At the r²SCAN level, sulfur in an interstitial position (S_i) in monoclinic AlFe5 [#12] shows a single-atom sulfur binding energy in the host of -1.54 eV, a volume change on inserting one S atom of 18.9 Å^3 and a total magnetic moment of the cell with one extra S atom relative to the pristine cell of 0.09 μB. According to r²SCAN, interstitial S in GdYO2 [P63/mmc] has a single-atom sulfur binding energy in the host of 1.64 eV, a volume change on inserting one S atom of 10.0 Å^3 and a total magnetic moment of the cell with one extra S atom relative to the pristine cell of 0.69 μB. According to r²SCAN, sulfur in an interstitial position (S_i) in rhombohedral PtSi64 [#166] (remark: with the framework broken) has a single-atom sulfur binding energy in the host of -1.31 eV. At the r²SCAN level, sulfur in an interstitial position (S_i) in tetragonal AgCu [#129] shows a single-atom sulfur binding energy in the host of -0.96 eV, a volume change on inserting one S atom of 24.3 Å^3 and a total magnetic moment of the cell with one extra S atom relative to the pristine cell of 0.00 μB. According to r²SCAN, sulfur in an interstitial position (S_i) in orthorhombic gadolinium molybdate has a single-atom sulfur binding energy in the host of -1.69 eV, a volume change on inserting one S atom of 1.9 Å^3 and a total magnetic moment of the cell with one extra S atom relative to the pristine cell of 0.00 μB. According to r²SCAN, sulfur in an interstitial position (S_i) in monoclinic IrO4Sc [#14] (remark: with the framework broken) has a single-atom sulfur binding energy in the host of -0.42 eV. According to r²SCAN, sulfur in an interstitial position (S_i) in monoclinic C3O2Zr6 [#12] (remark: with the framework broken) has a single-atom sulfur binding energy in the host of 1.97 eV. At the r2SCAN+U level, interstitial S in Na2SrMnV2O8 [P21/c] shows a single-atom sulfur binding energy in the host of -2.29 eV, a volume change on inserting one S atom of 25.1 Å^3 and a total magnetic moment of the cell with one extra S atom relative to the pristine cell of 0.00 μB. According to r²SCAN, interstitial sulfur (S_i) in monoclinic NiRuS4 [#14] has a single-atom sulfur binding energy in the host of -4.33 eV, a volume change on inserting one S atom of 23.4 Å^3 and a total magnetic moment of the cell with one extra S atom relative to the pristine cell of 0.00 μB. At the r²SCAN level, sulfur in an interstitial position (S_i) in orthorhombic La3PbSn6 [#65] (remark: with the framework broken) shows a single-atom sulfur binding energy in the host of 0.57 eV. According to r2SCAN+rVV10, sulfur in an interstitial position (S_i) in tetragonal BeHg4Se5 [#82] has a single-atom sulfur binding energy in the host of -1.02 eV, a volume change on inserting one S atom of 18.2 Å^3 and a total magnetic moment of the cell with one extra S atom relative to the pristine cell of 0.00 μB. At the r²SCAN level, interstitial S in CdZn3Se4 [P-43m] shows a single-atom sulfur binding energy in the host of -1.62 eV, a volume change on inserting one S atom of 21.4 Å^3 and a total magnetic moment of the cell with one extra S atom relative to the pristine cell of 0.00 μB.